At the r²SCAN level, Cr2RhTe4 (Fdd2) shows a states at the Fermi level of 0.34 per eV per atom.